Simulation summary

an extra Rh atom in amorphous InGaZnO4 (charge +3, Fermi level at mid-gap, mean over cells' lowest sites) was studied in r²SCAN+rVV10 on r²SCAN geometries (remark: not checked against measurements; a learned potential made the glass), where its heat of solution relative to bulk Rh equals -0.53 eV and its insertion energy relative to an isolated Rh atom equals -6.32 eV.
F trapped at a vacancy of Co in CoSi (P2_13) (F uptake from HF with H2 evolution, at a site bordered by 1 Si, counting the cost of creating the vacancy by moving one Co to its elemental phase) was studied in r²SCAN+rVV10 on rescaled r²SCAN geometries (remark: not checked against measurements), where its heat of solution without zero-point correction equals 4.00 eV and its ΔE_sol (with r2SCAN ZPE correction) equals 3.94 eV.
Al_i in ZrN (Fm-3m) was studied in r2SCAN (remark: not checked against measurements), where its heat of solution of Al from bulk aluminum equals 8.25 eV.
Within r²SCAN+rVV10 on rescaled r²SCAN geometries, N trapped at a vacancy of Al in AlTi (P4/mmm) (N uptake from NH3 with H2 evolution, at a site bordered by 1 Al and 4 Ti, counting the cost of creating the vacancy by moving one Al to its elemental phase) (remark: not checked against measurements; run without spin, though r2SCAN would give the crystal moments) is found to have a heat of solution without zero-point correction of 0.91 eV and a ΔE_sol (with r2SCAN ZPE correction) of 0.49 eV.
Hf_Cu in Al2Cu (I4/mcm) was studied in PBEsol on r²SCAN geometries (remark: not checked against measurements), where its Hf impurity formation energy, referenced to bulk Hf and bulk Cu equals 1.94 eV.
Al on N's site in HfN (Fm-3m) (rich limits set by the pure elements or spontaneous vacancies, ignoring other compounds) was studied in PBEsol on r²SCAN geometries (remark: not checked against measurements), where its heat of solution of bulk aluminum at the Hf-rich limit equals 5.17 eV and its heat of solution of bulk aluminum at the N-rich limit equals 7.06 eV.
One CO molecule in borophosphosilicate glass with three B and two P to 14 Si (modelled as Si28B6P4O75) (at one cell's lowest site, centred 3.05 Å from the nearest atom of the undisturbed glass, closest contact C to B 2.91 Å) was studied in r²SCAN on r²SCAN+rVV10 geometries (remark: not checked against measurements; the glass is a bond-switching model), where its energy of solution from the gas phase (negative if energetically favourable) equals -0.07 eV.
Co_Mo in Mo2C (Pbcn) was studied in PBEsol on r²SCAN geometries (remark: not checked against measurements), where its Co impurity formation energy, referenced to bulk Co and bulk Mo equals 1.14 eV.
Within r2SCAN, an Li atom inserted into amorphous WN (initially placed in the largest voids and relaxed, averaged over sites) (remark: not checked against measurements; a learned potential made the glass) is found to have a heat of solution relative to bulk Li of -1.24 eV.
Within r²SCAN+rVV10 on rescaled r²SCAN geometries, F trapped at a vacancy of Ni in Ni2Si (Pnma) (lowest-energy V_Ni site, F neighbors: 1 Si, incl. E_f(V_Ni), μ_F from F2(g), μ_Ni from pure Ni) (remark: not checked against measurements) is found to have a heat of solution without zero-point correction of 0.26 eV and a ΔE_sol (with r2SCAN ZPE correction) of 0.28 eV.
an extra Ba atom in organosilicate glass (SiCOH) with one methyl group to each Si (net charge +2, Fermi energy at midgap, cell average over ground-state sites) was studied in r2SCAN (remark: not checked against measurements; the glass is a bond-switching model), where its heat of solution relative to bulk Ba equals -1.03 eV and its insertion energy relative to an isolated Ba atom equals -3.04 eV.
Within rev-vdW-DF2 on r²SCAN+rVV10 geometries, one He atom in normal-density amorphous SiO2 generated by bond switching (most stable site in a single supercell, center 3.1 Å from the nearest unperturbed host atom, shortest guest–host distance d(He–O) = 3.11 Å) (remark: not checked against measurements; the glass is a bond-switching model) is found to have an energy of solution from the gas phase (negative if energetically favourable) of -0.06 eV.
F trapped at a vacancy of Sc in ScAl3 (Pm-3m) (F coordination: 3 Al, incl. E_f(V_Sc) vs. elemental Sc, F source: F2 gas) was studied in PBEsol on rescaled r²SCAN geometries (remark: not checked against measurements), where its heat of solution without zero-point correction equals -0.33 eV and its ΔE_sol (with r2SCAN ZPE correction) equals -0.31 eV.
Within PBEsol on r²SCAN geometries, Cu on Ta's site in Ta5N6 (P63/mcm) (the lowest of the inequivalent sites) (remark: not checked against measurements) is found to have a Cu impurity formation energy, referenced to bulk Cu and bulk Ta of 2.29 eV.
Within optB86b-vdW on r²SCAN geometries, Li_Si in Ti5Si3 (P6_3/mcm) (chemical potentials bounded by the elemental phases or spontaneous vacancy formation, competing compounds not considered) (remark: not checked against measurements) is found to have a heat of solution of bulk lithium at the Ti-rich limit of 1.43 eV and a heat of solution of bulk lithium at the Si-rich limit of 3.50 eV.
an extra Rh atom in amorphous Al2O3 (charge 0, mean over cells' lowest sites) was studied in PBEsol on r²SCAN geometries (remark: not checked against measurements; a learned potential made the glass), where its heat of solution relative to bulk Rh equals 3.57 eV and its insertion energy relative to an isolated Rh atom equals -3.10 eV.
an Cu atom inserted into amorphous Zr2Al2O7 (charge 0 e, most stable site in each amorphous cell, cell-averaged) was studied in PBEsol on r²SCAN geometries (remark: not checked against measurements; a learned potential made the glass; charge or spin leaves the guest in some cells; the glass settled further in some cells), where its heat of solution relative to bulk Cu equals 2.33 eV and its insertion energy relative to an isolated Cu atom equals -1.75 eV.
Within r²SCAN+rVV10 on rescaled r²SCAN geometries, Cl trapped at a vacancy of Ta in TaN (P-62m) (energetically preferred Ta site, 1 Ta and 6 N around Cl, vacancy creation energy counted, Cl supplied by Cl2 gas, removed Ta transferred to its elemental reservoir) (remark: not checked against measurements) is found to have a heat of solution without zero-point correction of 6.07 eV and a ΔE_sol (with r2SCAN ZPE correction) of 6.10 eV.
Within PBE0-D3(BJ) on r²SCAN+rVV10 geometries, one Kr atom in non-crystalline Si3N4 (most stable site in a single supercell, center 2.33 Å from the nearest unperturbed host atom, shortest guest–host distance d(Kr–N) = 2.60 Å) (remark: not checked against measurements; a learned potential made the glass) is found to have an energy of solution from the gas phase (negative if energetically favourable) of 1.88 eV.
O trapped at a vacancy of Mo in Mo3Si (Pm-3n) (O adjacent to 1 Si and 2 Mo, including the cost of creating the Mo vacancy, relative to gas-phase O2 and pure molybdenum) was studied in r²SCAN+rVV10 on rescaled r²SCAN geometries (remark: not checked against measurements), where its heat of solution without zero-point correction equals 0.68 eV and its ΔE_sol (with r2SCAN ZPE correction) equals 0.70 eV.
Ta_Ti in TiN (Fm-3m) was studied in r2SCAN (remark: not checked against measurements), where its Ta impurity formation energy, referenced to bulk Ta and bulk Ti equals 1.70 eV.
Mo_Al in AlTi2N (P6_3/mmc) was studied in PBEsol on r²SCAN geometries (remark: not checked against measurements), where its Mo impurity formation energy, referenced to bulk Mo and bulk Al equals 1.44 eV.
P trapped at a vacancy of Al in NiAl (Pm-3m) (P next to 8 Ni and 6 Al, including the vacancy's formation, P taken from P2 gas, removed Al referred to the pure element) was studied in r²SCAN+rVV10 on rescaled r²SCAN geometries (remark: not checked against measurements), where its heat of solution without zero-point correction equals 0.00 eV and its ΔE_sol (with r2SCAN ZPE correction) equals 0.02 eV.
Within PBEsol on r²SCAN geometries, Mo_Ti in Al3Ti (I4/mmm) (remark: not checked against measurements) is found to have a Mo impurity formation energy, referenced to bulk Mo and bulk Ti of 0.20 eV.